DFT results

We ran r2SCAN meta-GGA on triclinic BiNbO₄ and found that its optical dielectric constant is 5.74, its lowest optic-mode frequency ω_opt,min is 48 cm-1, its wavenumber of the highest vibrational mode at the Brillouin zone center with TO–LO splitting is 885 cm-1, its largest principal refractive index is 2.46 and its largest principal value of Z*(Nb) is 8.03 e. When monoclinic AgOCN [P2₁/m] is calculated with r²SCAN+rVV10, the lowest optic-mode frequency ω_opt,min is 29 cm-1, the wavenumber of the highest vibrational mode at the Brillouin zone center with TO–LO splitting is 2347 cm-1 and the total bandwidth of hyperbolic dispersion is 229 cm-1. When monoclinic Hg₃Sb₂S₆ [C2/m] is calculated with r²SCAN+rVV10, the net magnetic moment μ is 0.0 Bohr magnetons per atom. We ran r²SCAN+rVV10 on LiPN2 [I-42d] and found that its highest nuclear quadrupole resonance frequency of nitrogen-14 is 2.396 MHz. We ran r²SCAN with independent particles and G0W0's gap on Ba8HfSn7O24 [I4/mmm] (gap: G0W0, wavelength: 589, thickness: 500) and found that its absorption coefficient at 589 nm is 0.00 per μm. When AcBiSb2O8 [P2] is calculated with r2SCAN meta-GGA, the ΔEf is -2.0 eV atom⁻¹. When tetragonal SrAg₂ZrF₈ [I4/mmm] is calculated with DD-r²SCANH with spin-orbit coupling, the energy by which the lowest direct gap exceeds the band gap with the DD-r2SCANH functional is 0.00 eV. We ran r²SCAN+rVV10 on rhombohedral Li₃PbSb₃Te₇ [R3] and found that its crystal density is 6.05 g/cm^3, its energy above the lowest-energy combination of other phases is 19 meV per atom and its cohesive energy per atom is 2.92 eV atom⁻¹. When monoclinic Y₃Si₃Cl₂ [C2/m] is calculated with r²SCAN+rVV10, the cell volume per atom is 22 Å³/atom. When monoclinic Ba₃Hg₂Sb₄ [C2/m] is calculated with r²SCAN+rVV10, the localised surface plasmon Q factor (−ε1/ε2) for 633 nm light is 0.00, the R at 633 nm is 44 %, the light transmittance τv of a layer of thickness 10 nm under daylight illumination is 26 % and the reflectivity difference ΔR between polarisations at λ = 633 nm is 9 points. When rhombohedral KGeBr₃ [R3c] is calculated with r²SCAN+rVV10, the max. k_t² is 46.5 % and the maximum longitudinal piezoelectric constant e33 is 0.91 C/m2. When monoclinic CdSbSe₂I [C2/m] is calculated with r2SCAN meta-GGA, the cell volume per atom is 30 Å³/atom. When orthorhombic Na₃Pd₄As₄ [Pmmm] is calculated with r2SCAN meta-GGA, the cell volume per atom is 20 Å³/atom. We ran r²SCAN+rVV10, averaged at 300 K on rhombohedral Ac₂GeI₂ [R-3m] and found that its avg. mh* is 0.93 m0. When tetragonal Rb₂LiTeI [P4/nmm] is calculated with DD-r²SCANH with spin-orbit coupling, the energy by which the lowest direct gap exceeds the band gap with the DD-r2SCANH functional is 0.00 eV. Measurements on TlFeSe2 (C2/m) find an ordered moment of 2.1 μB (for Fe, moment perpendicular to chain). When TlFeSe2 [I-42d] is calculated with r2SCAN meta-GGA, the maximum local moment m_max is 3.41 μB, the μ0M is 0.00 T and the energy of the lowest non-ferromagnetic order relative to the ferromagnetic state is -480.1 meV per magnetic atom.